Calculations on the aqueous cleavage of the Si-O bond of Si(C(CH3)3)(CH3)2-OSiH3 (a cluster model of a silylated oxide or low-k film) by OH⁻ (3 added explicit waters, c(etchant) = 1 mol/L, along the associative path) with ωB97M-V/C-PCM//B3LYP-D4 (remark: this method missed its lab check; the change with temperature is unreliable) yield a log10(k_Eyring/s⁻¹) per bond at 80 °C with 1 mol/L etchant of -1.8.

Calculations on the aqueous cleavage of the Sn-O bond of Sn(OH)3-OIn(OH)2(H2O) (a cluster model of an oxide of In, Ga, Zn or Sn, such as IGZO or ITO) by OH⁻ (3 further explicit waters, etchant at 1 mol/L, hydrolysis) with PBE0-D3(BJ)/SMD//B3LYP-D4 (remark: this method missed its lab check; the change with temperature is unreliable; the metal has fewer neighbors than in many solids, so may react far more easily than its film; the metal may hold too few waters; ωB97M-V's barriers on metals are below measured ones; forms with a further bridge, which can be much lower, were left out) yield a log10(k_Eyring/s⁻¹) per bond at 80 °C with 1 mol/L etchant of 6.6.

Calculations on neutral aqueous hydrolysis of In(OH)₂(H₂O)–PH₂ (a cluster mimicking InP) at the In–P bond (hydrolyzed in pure water, 3 more waters included explicitly) with PBE0-D3(BJ)/SMD//B3LYP-D4 (remark: this method missed its lab check; the change with temperature is unreliable; the metal has fewer neighbors than in many solids, so may react far more easily than its film; the metal may hold too few waters; ωB97M-V's barriers on metals are below measured ones) yield a log10 of the per-bond transition state theory rate in s⁻¹ at 80 °C in pure H2O of 1.2 and a log10 of the per-bond transition state theory rate in s⁻¹ at 160 °C in pure H2O of 1.8.

Calculations on Si–O bond cleavage in Si(OH)₃-OSi(OH)₂F (a cluster model of SiO₂) by F⁻ in aqueous solution (3 added explicit waters, c(etchant) = 1 mol/L, along the associative path) with r²SCAN-D4/SMD//B3LYP-D4 (remark: this method missed its lab check; the change with temperature is unreliable) yield a log10(k_Eyring/s⁻¹) per bond at 80 °C with 1 mol/L etchant of 5.0.

Calculations on the oxidation of the Ge-Ge bond in the GeH₂(OH)-GeH₃ cluster (a model for germanium) by H₂O₂ in the presence of HCl in aqueous medium (stepwise oxidation by 1 molar preassociated etchant with 3 added explicit waters) with LC-ωPBE-D3(BJ)/SMD//B3LYP-D4 (remark: this method missed its lab check; the change with temperature is unreliable; ωB97M-V's barriers for Ge and SiGe are far above those from measured etch rates) yield a log10(k_Eyring/s⁻¹) per bond at 80 °C with 1 mol/L pre-associated etchant of -9.0.

With LC-ωPBE-D3(BJ)/SMD//B3LYP-D4, we obtain for the aqueous oxidation of the Ge-Ge bond of Ge(OGeH3)(GeH3)2-GeH3 (a cluster model of germanium under its native oxide) by HO2⁻ (stepwise oxidative pathway, 1 M etchant, 3 added explicit waters) (remark: this method missed its lab check; the change with temperature is unreliable; ωB97M-V's barriers for Ge and SiGe are far above those from measured etch rates) a log10(k_Eyring/s⁻¹) per bond at 80 °C with 1 mol/L etchant of -4.4.

Calculations on the aqueous oxidation of the Ge-Ge bond of Ge(OGeH3)(GeH3)2-GeH3 (a cluster model of germanium under its native oxide) by H2O2 (3 further explicit waters, etchant at 1 mol/L, one-step oxidation) with LC-ωPBE-D3(BJ)/SMD//B3LYP-D4 (remark: this method missed its lab check; the change with temperature is unreliable; ωB97M-V's barriers for Ge and SiGe are far above those from measured etch rates) yield a log10(k_Eyring/s⁻¹) per bond at 80 °C with 1 mol/L etchant of -14.1.

Calculations on the rupture of the Si–N linkage of Si(OH)₃-NHSi(OH)₃, a molecular model of silicon nitride, by HF together with HCl in aqueous medium (3 extra explicit H2O, [preassociated etchant] = 1 M, associative mechanism) with r²SCAN-D4/SMD//B3LYP-D4 (remark: this method missed its lab check; the change with temperature is unreliable; ωB97M-V's Si-N barriers are far below those from measured etch rates) yield a log10(k_Eyring/s⁻¹) per bond at 80 °C with 1 mol/L pre-associated etchant of 9.9.

With r²SCAN-D4/SMD//B3LYP-D4, we obtain for the aqueous cleavage of the Si-Si bond of Si(NH₂)₃-SiH₃ (a cluster model of silicon-rich nitride) by OH⁻ (3 added explicit waters, c(etchant) = 1 mol/L, along the associative path) (remark: this method missed its lab check; the change with temperature is unreliable) a log10(k_Eyring/s⁻¹) per bond at 80 °C with 1 mol/L etchant of 3.0.

Calculations on the aqueous cleavage of the Si-O bond of Si(GeH3)3-OH (a cluster model of SiGe) by OH⁻ (3 further explicit waters, etchant at 1 mol/L, associative path) with PBE0-D3(BJ)/SMD//B3LYP-D4 (remark: this method missed its lab check; the change with temperature is unreliable) yield a log10(k_Eyring/s⁻¹) per bond at 80 °C with 1 mol/L etchant of 3.4.

With r²SCAN-D4/SMD//B3LYP-D4, we obtain for the aqueous cleavage of the Si-O bond of SiF-O at a corner of the prism Si6O9, on the edge between its two triangles, whose other corners bear H (a cluster model of SiO2) by HF (3 further explicit waters, etchant at 1 mol/L, associative path) (remark: this method missed its lab check; the change with temperature is unreliable) a log10(k_Eyring/s⁻¹) per bond at 80 °C with 1 mol/L etchant of 4.6.

Calculations on the aqueous cleavage of the Si-Sb bond of SiF3-SbH2 (a cluster model of antimony-doped silicon) by HF (3 added explicit waters, c(etchant) = 1 mol/L, along the associative path) with PBE0-D3(BJ)/SMD//B3LYP-D4 (remark: this method missed its lab check; the change with temperature is unreliable) yield a log10(k_Eyring/s⁻¹) per bond at 80 °C with 1 mol/L etchant of 1.5.

Calculations on neutral aqueous hydrolysis of MoO₂(OH)–OMoO₂OH (a cluster mimicking MoO₃) at the Mo–O bond (no additional explicit H2O molecules, 1 mol/L etchant, hydrolytic route) with LC-ωPBE-D3(BJ)/SMD//B3LYP-D4 (remark: this method missed its lab check; the change with temperature is unreliable; the metal has fewer neighbors than in many solids, so may react far more easily than its film; the metal may hold too few waters; ωB97M-V's barriers on metals are below measured ones; forms with a further bridge, which can be much lower, were left out) yield a log10 of the per-bond transition state theory rate in s⁻¹ at 80 °C in pure H2O of 6.8 and a log10 of the per-bond transition state theory rate in s⁻¹ at 160 °C in pure H2O of 7.1.

Calculations on the wet-etch reaction in which aqueous HF₂⁻ breaks the Si-Si bond of silicon modeled as a SiF₃-SiH(SiH₃)₂ cluster (3 added explicit waters, c(etchant) = 1 mol/L, along the associative path) with r²SCAN-D4/SMD//B3LYP-D4 (remark: this method missed its lab check; the change with temperature is unreliable) yield a log10(k_Eyring/s⁻¹) per bond at 80 °C with 1 mol/L etchant of 6.7.

Calculations on the breaking of the silicon–silicon bond in SiF₃-Si(SiH₃)₂GeH₃ (a molecular model of SiGe) by the HF₂⁻ ion in water (3 added explicit waters, c(etchant) = 1 mol/L, along the associative path) with LC-ωPBE-D3(BJ)/SMD//B3LYP-D4 (remark: this method missed its lab check; the change with temperature is unreliable) yield a log10(k_Eyring/s⁻¹) per bond at 80 °C with 1 mol/L etchant of 4.7.

Calculations on the aqueous cleavage of the Si-Si bond of SiH(SiH3)2-SiH3 (a cluster model of silicon) by water (4 further explicit waters, in pure water, direct path with no adduct) with r²SCAN-D4/SMD//B3LYP-D4 (remark: this method missed its lab check; the change with temperature is unreliable) yield a log10 of the per-bond transition state theory rate in s⁻¹ at 80 °C in pure H2O of -9.4 and a log10 of the per-bond transition state theory rate in s⁻¹ at 160 °C in pure H2O of -6.9.